Computed values

Calculations on MgGa2SnN4 in I-42m with G0W0 with spin-orbit coupling yield a calculated electronic band gap of 2.61 eV.